Calculated properties

crystal; symmetry; system; functional; remark; ⁸⁹Y isotropic hyperfine coupling constant [MHz]; anisotropic ⁸⁹Y hyperfine parameter b (A∥ = a + 2b) [MHz]
α-aluminum(III) oxide; R-3c; La on the Al site next to Y on the Al site (La(Al)–Y(Al)), charge +1, spin 1/2, about C1 symmetry, nucleus: Y with 10 O at 2.02 to 3.06 Å, part of the defect, 2.51 Å from the atom with the most spin; PBEsol on HSE06 geometries; the isotropic part lacks core polarization; 4.67; -0.59